| Compound | Symmetry | System | Functional | Result |
|---|---|---|---|---|
| Mg2Eu | - | (10-10) film, about 11 Å thick, with Y for the outermost Eu | HSE06 hybrid DFT | density of states within about 0.2 eV of the Fermi level 0.702 states/eV per atom; spin polarisation near the Fermi level 8.54 %; largest spin moment on one atom 7.147 μB |
| TiAuAl | I4mm | - | AM05 | density of states within about 0.2 eV of the Fermi level 0.564 states/eV per atom; mean Fermi velocity 3.851 10⁵ m/s |
| SrCa2Al | P4/mmm | - | HSE06 hybrid DFT | density of states within about 0.2 eV of the Fermi level 0.626 states/eV per atom; mean Fermi velocity 6.010 10⁵ m/s |
| trigonal Pt3SeTe5 | P31m | (10-10) surface plane, film 18.1 angstroms in thickness | SG4 | density of states within about 0.2 eV of the Fermi level 0.370 states/eV per atom |
| SrLaSi3 | Cmcm | (001) surface, 14.1 Å film | optB88-vdW | density of states within about 0.2 eV of the Fermi level 0.549 states/eV per atom |
| trigonal PtNiAgAl3 | P3m1 | (11-20) surface plane, film 5.8 angstroms in thickness | GGA-PBEsol | density of states within about 0.2 eV of the Fermi level 0.420 states/eV per atom |
| V2CuGa | P21/m | (010) surface, 6.2 Å film | r2SCAN meta-GGA | density of states within about 0.2 eV of the Fermi level 0.751 states/eV per atom |
| orthorhombic Cu2BSe3 | Cmc21 | (1 0 0) surface plane, film 11.0 angstroms in thickness | GGA-PBEsol | density of states within about 0.2 eV of the Fermi level 0.607 states/eV per atom |
| tetragonal Ba4Sr4Ca5 | I4/m | (1 0 0) surface plane, film 22.2 angstroms in thickness | AM05 | density of states within about 0.2 eV of the Fermi level 1.475 states/eV per atom |
| tetragonal Nb4WGe3 | I4/mcm | (1 0 1) surface plane, film 11.4 angstroms in thickness | GGA-PBEsol | density of states within about 0.2 eV of the Fermi level 0.523 states/eV per atom |
| Ge3C | - | (11-20) film, about 7 Å thick ({110} on the underlying cubic axes), with Si for the outermost Ge | optPBE-vdW | density of states within about 0.2 eV of the Fermi level 0.424 states/eV per atom |
| IrCu | - | (110)-cut slab, t_film ≈ 8 Å, surface ∥ parent {110}_tet | HSE06 hybrid DFT | density of states within about 0.2 eV of the Fermi level 0.643 states/eV per atom |
| tetragonal TiRh2Al | I4/mmm | (1 0 0) surface plane, film 6.2 angstroms in thickness | DFT-LDA | density of states within about 0.2 eV of the Fermi level 0.949 states/eV per atom |
| MoPt4 | I4/m | (100) surface, 15.5 Å film | GGA-PBEsol | density of states within about 0.2 eV of the Fermi level 0.805 states/eV per atom |
| tetragonal LaCuAuGe2 | I-4m2 | - | DFT-LDA | density of states within about 0.2 eV of the Fermi level 0.277 states/eV per atom |
| orthorhombic Y2IrSi | Amm2 | (0 1 0) surface plane, film 4.1 angstroms in thickness | r2SCAN meta-GGA | density of states within about 0.2 eV of the Fermi level 0.967 states/eV per atom |